zinc-blende SiGe [F-43m], (110) surface, 9.8 Å film, hydrogen-capped; LDA; valence band maximum below the vacuum level: 4.63 eV
Al2NP (11-20) [P3m1], 3.5 Å thick; LAK; valence band maximum below the vacuum level: 6.00 eV
RbBr, film with its surfaces parallel to the (001) planes, roughly 10 Å in thickness, outermost Rb sites occupied by K; rSCAN; valence band maximum below the vacuum level: 6.37 eV
zinc blende CuCl (110) [F-43m], 9.6 Å thick; LDA (remark: doubtful: the cells may differ in a second way, such as a distortion that only some of them made, so their differences needn't come from the stated change); valence band maximum below the vacuum level: 5.55 eV
RbTlO (100) [P4/nmm], 12.7 Å thick; PBE+D3; valence band maximum below the vacuum level: 3.46 eV
Sc2SeTe2 [R3m], nanosheet, 1L nanosheet; PBE+D3(BJ) (remark: doubtful); valence band maximum below the vacuum level: 5.22 eV
Ga2AlN3 (11-20) [P3m1], 7.9 Å thick; PBE0@PBE; valence band maximum below the vacuum level: 6.90 eV
Zr3HfSe8 [Pmm2], nanosheet, 2L; HSE06@PBE (remark: doubtful); valence band maximum below the vacuum level: 6.31 eV